Computed values

compound & symmetry & case & theory & remark & maximum spin magnetic moment on a single atom [Bohr magnetons] \\
\hline
trigonal CrCdO$_{6}$I & P312 & - & DFT-r2SCAN & not the ground state & 2.509 \\
triclinic RuLaBa$_2$O$_6$ & P$\bar{1}$ & point defect $\mathrm{Lu_{Ba}}$, x_Lu = 25% & DFT-PBEsol & not the ground state; doubtful: differences from other cells or methods may come from unequal k-meshes, smearings or other settings & 1.460 \\
tetragonal CuMn$_{4}$GaSe$_{8}$ & I$\bar{4}$m2 & - & DFT-HSE06 & - & 4.131 \\
rhombohedral NaBa$_{3}$RuO$_{6}$ & R$\bar{3}$c & - & r2SCAN+rVV10 & not the ground state & 1.764 \\